Calculated properties

Within SevenNet-l3i5 (machine-learned potential), Ru$_\text{Cu}$ in stannite-type Cu$_{2}$HgSnSe$_{4}$ (1 in every 8 substituted) is found to have a substitutional energy of 1.46 eV.
As$_\text{N}$ in Ca$_{3}$ZnN (#221) (1 in every 8 substituted) was studied in GAM (remark: doubtful: it includes the strain energy of another functional's geometry), where its substitutional energy equals 0.89 eV.
Li$_\text{Pt}$ (site 2 of 2) in Ni3Ti-type TiPt$_{3}$ (1 in every 24 substituted) was studied in r2SCAN-L (remark: doubtful: the cell isn't fully relaxed), where its substitutional energy equals 0.05 eV.
Within PBEsol, Ge$_\text{Ga}$ (8-fold site) in Zr$_{5}$Ga$_{4}$ (#193) (1 in every 16 substituted) is found to have a substitutional energy of -0.57 eV.
Within r²SCAN, Bi substituting for Sn (site 2 of 5) in Sn5Ge8Si (Cm) (1 in 15) (remark: doubtful) is found to have a substitutional energy of 0.99 eV.
Within r2SCAN+rVV10, Co$_\text{Sb}$ (site 3 of 3) in hexagonal Sb$_{2}$Te (1 in every 24 substituted) is found to have a substitutional energy of 1.89 eV.
P$_\text{N}$ (next to 1 Y and 5 Zr) in YZr$_{2}$N$_{3}$ (#139) (1 in every 15 substituted) was studied in HSE06, where its substitutional energy equals 2.23 eV.
Ga substituting for Al (site 2 of 2) in V12Al3Ge (Pmmm) (1 in 6) was studied in optB88-vdW (remark: doubtful: it includes the strain energy of another functional's geometry), where its substitutional energy equals -0.07 eV.
Within PBEsol, Al$_\text{V}$ in tetragonal lanthanum vanadate (1 in every 8 substituted) is found to have a substitutional energy of 4.87 eV.
S$_\text{C}$ in aluminum tetraoxycarbide (Al$_{4}$CO$_{4}$) (#36) (1 in every 4 substituted) was studied in HSE06, where its substitutional energy equals 2.99 eV.
Te$_\text{S}$ (site 1 of 7) in Hf$_{3}$ZrS$_{7}$Se (#156) (1 in every 28 substituted) was studied in r2SCAN+D3(BJ), where its substitutional energy equals 1.42 eV.
Within N12, Ni$_\text{W}$ in ω-tungsten diboride (1 in every 16 substituted) (remark: doubtful: it includes the strain energy of another functional's geometry) is found to have a substitutional energy of 1.29 eV.
Within PET-OMat-S (machine-learned potential), Na substituting for Sr in SrPtCu4 (P-6m2) (1 in 6) is found to have a substitutional energy of 1.14 eV.
Within PBEsol, In$_\text{Ge}$ in MnGaGe (#129) (1 in every 8 substituted) is found to have a substitutional energy of 0.71 eV.
Within LDA, C$_\text{Se}$ (next to 1 Ti and 2 Zr) in ordered Zr$_{0.5}$Ti$_{0.5}$Se$_{2}$ (#10) (1 in every 16 substituted) (remark: doubtful: it includes the strain energy of another functional's geometry) is found to have a substitutional energy of 3.87 eV.
Na substituting for Cu in CuBS2 (I-42d) (1 in 10) was studied in PBEsol, where its substitutional energy equals -0.24 eV.
Within r²SCAN, Cd$_\text{Mg}$ in Ba$_{3}$Mg$_{2}$Al$_{7}$ (#12) (1 in every 6 substituted) is found to have a substitutional energy of -0.11 eV.
Within optB88-vdW, Al substituting for Ge in Cu2ZnGeTe4 (I-4) (1 in 5) (remark: doubtful) is found to have a substitutional energy of -1.19 eV.
Ag$_\text{Pt}$ (site 1 of 3) in Ba$_{2}$Pt$_{4}$Ga$_{3}$Sb (#21) (1 in every 12 substituted) was studied in PBEsol, where its substitutional energy equals 0.94 eV.
Within optB88-vdW, Bi$_\text{Zr}$ (site 2 of 2) in Zr$_{4}$GaN$_{2}$S (#187) (1 in every 16 substituted) (remark: doubtful: it includes the strain energy of another functional's geometry) is found to have a substitutional energy of 3.75 eV.
Within PBEsol, Cl$_\text{F}$ (site 3 of 4) in Ba$_{2}$WO$_{3}$F$_{4}$ (#9) (1 in every 16 substituted) (remark: doubtful: the cell isn't fully relaxed) is found to have a substitutional energy of 2.21 eV.
Sn$_\text{Zr}$ in Hf$_{4}$ZrC$_{4}$N (#160) (1 in every 4 substituted) was studied in r2SCAN+SOC (remark: doubtful: it includes the strain energy of another functional's geometry), where its substitutional energy equals 5.94 eV.
P$_\text{As}$ (site 1 of 7) in InAl$_{7}$As$_{7}$Sb (#8) (1 in every 21 substituted) was studied in PBEsol, where its substitutional energy equals -0.20 eV.
Within r²SCAN, O$_\text{P}$ in a sheet of germanium phosphide (GeP) (1 in every 18 substituted) is found to have a substitutional energy of -0.89 eV.
Within WC, In$_\text{Ca}$ in Ca$_{6}$MoO$_{8}$ (#139) (1 in every 12 substituted) (remark: doubtful: it includes the strain energy of another functional's geometry) is found to have a substitutional energy of 4.45 eV.
Within MACE-MPA-0 (machine-learned potential), Pd$_\text{Co}$ in Fe$_{7}$Co$_{2}$PtNi$_{4}$ (#10) (1 in every 4 substituted) is found to have a substitutional energy of -0.03 eV.
Mn$_\text{Cu}$ (5-fold site) in Sr$_{2}$AgCu$_{3}$P$_{4}$ (#21) (1 in every 9 substituted) was studied in PBEsol, where its substitutional energy equals -0.68 eV.
Within HSE06, Si$_\text{Ga}$ (site 2 of 3) in HfRh$_{4}$Ga$_{3}$ (#123) (1 in every 12 substituted) is found to have a substitutional energy of 0.45 eV.
Within optB88-vdW, Pt$_\text{Ni}$ in ScRh$_{2}$Ni (#123) (1 in every 8 substituted) (remark: doubtful: it includes the strain energy of another functional's geometry) is found to have a substitutional energy of -0.86 eV.
Pt substituting for Ge in A15 Nb3Ge (Pm-3n) (1 in 8) was studied in PBEsol, where its substitutional energy equals -0.50 eV.
Substitutional vanadium on the tungsten site in TaW$_{2}$ (#139) (1 in every 18 substituted) was studied in PBEsol, where its substitutional energy equals 0.24 eV.
Cd$_\text{In}$ (site 2 of 7) in In$_{7}$GaSe$_{6}$S$_{2}$ (#156) (1 in every 21 substituted) was studied in rVV10, where its substitutional energy equals 0.61 eV.